| Crystal | Case | Method | Remark | Isotropic Hf-177 hyperfine coupling of the atom with the most spin (charge state +2) [MHz] |
|---|---|---|---|---|
| oxygen vacancy with incorporated hydrogen near the interface between amorphous HfO$_2$ and the amorphous SiO$_2$ beneath it | 0.3 Å into the a-HfO$_2$ from interface 1 | HSE | one site in one model; the passivant doesn't stay bonded at the defect; this method missed its lab check | 76.5 |